Calculated properties

| Crystal | System | Method | Remark | Short lattice constant of the pseudocubic cell [angstrom] | Length of the middle pseudocubic axis [angstrom] | Longest cell edge in the pseudocubic setting [angstrom] |
|---|---|---|---|---|---|---|
| m-ZrO₂ in P21/c co-substituted on the anion sublattice by N (1.56%) and H (1.56%) | Zr₃₂O₆₂NH cell at its equilibrium lattice parameters | r2SCAN | not checked against measurements | 5.159 | 5.217 | 5.336 |